First-principles data

orthorhombic InGaS<sub>3</sub> (space group No. 36) (+0.75% biaxial strain in the (010) plane) was studied in rVV10, where its lowest optical phonon at the zone centre (negative if imaginary) equals 39.81 cm⁻¹.

tetragonal In<sub>2</sub>MnSnS<sub>4</sub> (space group No. 121) was studied in r2SCAN+rVV10, where its magnetic moment equals 0.00 μB per atom.